the gas-phase dissociation InMe(acac) → InMe + acac, acac: acetylacetonato | ωB97M-V//ωB97X-D3(BJ) (remark: not checked against measurements) | bond dissociation energy at 0 K 2.38 eV
the gas-phase dissociation (COF)2 → OCFCO + F, parent molecule: oxalyl fluoride | PBE0-D3(BJ)//ωB97X-D3(BJ) (remark: not checked against measurements) | bond dissociation energy at 0 K 4.86 eV
the gas-phase dissociation GeHMeCl2 → GeMeCl2 + H | B2GP-PLYP-D3(BJ)//ωB97X-D3(BJ) (remark: not checked against measurements) | bond dissociation energy at 0 K 3.35 eV
the gas-phase dissociation SiMe3(nPr) → SiMe3 + nPr | PBE0-D3(BJ)//ωB97X-D3(BJ) (remark: not checked against measurements) | bond dissociation energy at 0 K 3.61 eV
the gas-phase dissociation Al(vinyl)Cl2 → AlCl2 + C2H3 | CCSD(T)//ωB97X-D3(BJ) (remark: not checked against measurements) | bond dissociation energy at 0 K 3.95 eV
gas-phase dissociation PH2(OSiMe3) → PH(OSiMe3) + H | r²SCAN-D4//ωB97X-D3(BJ) (remark: not checked against measurements) | bond dissociation energy at 0 K 3.10 eV
gas-phase dissociation SnMe2Br2 → SnMe2Br + Br | CCSD(T)//ωB97X-D3(BJ) (remark: not checked against measurements) | bond dissociation energy at 0 K 3.48 eV
splitting of a free SF2Cl molecule into neutral SFCl and F fragments | r²SCAN-D4//ωB97X-D3(BJ) (remark: not checked against measurements) | bond dissociation energy at 0 K 2.53 eV
gas-phase dissociation SiF(NMe2)2 → Si(NMe2)2 + F | PBE0-D3(BJ)//ωB97X-D3(BJ) (remark: not checked against measurements) | bond dissociation energy at 0 K 4.67 eV
the gas-phase dissociation PI2 → PI + I | CCSD(T)//ωB97X-D3(BJ) (remark: not checked against measurements) | bond dissociation energy at 0 K 1.91 eV
gas-phase dissociation GaMe2(OiPr) → GaMe(OiPr) + CH3 | B2GP-PLYP-D3(BJ)//ωB97X-D3(BJ) (remark: not checked against measurements) | bond dissociation energy at 0 K 3.15 eV
bond scission in a free SiCl3(NH3) molecule to form SiCl3 and NH3 | CCSD(T)//ωB97X-D3(BJ) (remark: not checked against measurements) | bond dissociation energy at 0 K 0.27 eV